DFT results

crystal	symmetry	functional	volume [Å³ per atom]
Zn4SSe2Te	I-42m	MACE-MPA-0 (machine-learned potential)	24.2